Q: What does DFT-r2SCAN give for Zn_{As} (next to 6 Zr) in HfZrSbAs (P-3m1) (substitution level 1/8)?
A: The N(E) within ~0.4 eV of EF is 0.396 states/eV per atom.

Q: What does HSE03 give for C_{i}^× in Y6GaAs2Se3 (C2/m) (36-atom simulation cell)?
A: The N(E) within ~0.4 eV of EF is 0.226 states/eV per atom.